Calculated properties

Q: What does isotropic Eliashberg theory in r²SCAN give for NdZn2Si2 (I4/mmm)?
A: The isotropic Eliashberg T$_{c}$ is 1.0 K.

Q: What does r²SCAN give for tetragonal BaAl$_{2}$Ge$_{2}$ (I4/mmm)?
A: The crystal density is 4.70 g/cc, the energy above the lowest-energy combination of other phases is 11 meV/atom, the cohesive energy of the solid is 3.88 eV atom⁻¹ and the DOS at E$_{F}$ is 0.19 per eV per atom.

Task: estimate the r²SCAN result for orthorhombic TmPdGa$_{2}$ (Cmcm).
Answer: crystal density 9.69 g/cc, energy above the lowest-energy combination of other phases -37 meV/atom and DOS at E$_{F}$ 0.35 per eV per atom

Q: What does r²SCAN give for trigonal Ti$_{6}$ON (P$\bar{3}$1c)?
A: The average interband ε$_{2}$ from 800 to 2500 nm is 36.2, the volume-normalized absorption cross-section of a small spherical particle in water, averaged over λ = 700–1350 nm is 4.3 μm² per μm³ and the volume-normalized absorption cross-section of a small spherical particle in water, averaged over λ = 400–700 nm is 14.0 μm² per μm³.

Task: estimate the r²SCAN result for rhombohedral WB$_{6}$C$_{6}$N$_{6}$ (R$\bar{3}$).
Answer: net magnetization 0.00 Bohr magnetons per atom

Task: estimate the r²SCAN+rVV10 result for orthorhombic In$_{4}$TeSe$_{2}$ (Pnnm).
Answer: modulus of rigidity (G) 18 GPa and modulus of elasticity in tension 46 GPa

Task: estimate the r²SCAN result for tetragonal MnRuSn (P4/nmm).
Answer: net magnetization 0.00 Bohr magnetons per atom

Q: What does r²SCAN give for rhombohedral Ti$_{10}$Ta$_{5}$C$_{12}$ (R3)?
A: The bulk elastic modulus is 251 GPa.

Task: estimate the r²SCAN result for hexagonal ScW$_{4}$C$_{5}$ (P6$_{3}$/mmc).
Answer: theoretical bandgap 0.00 eV

Q: What does r²SCAN give for tetragonal Pb$_{6}$ZrO$_{8}$ (I4/mmm)?
A: The volume per atom is 19.1 Å^3/atom.

Task: estimate the r²SCAN, for the best-conducting or the mean polarisation result for monoclinic Pr$_{2}$Sc$_{3}$S$_{6}$ (C2/m).
Answer: lowest plasmon energy for the most conductive or the average polarisation 2.02 eV

Q: What does Boltzmann equation in the hybrid HSE06 give for rhombohedral CrRu(BO$_{3}$)$_{2}$ (R$\bar{3}$) (temperature: 300)?
A: The HSE06 mean relative line width of the phonon modes at room temperature from the Peierls-Boltzmann equation is 0.56 % and the coherence fraction κ$_{C}$/κ$_{L}$ at room temperature (HSE06, BTE) is 0.47 %.